r2SCAN predicts that LaRh2P2 in I4/mmm has a volume of 17.0 Å³ per atom.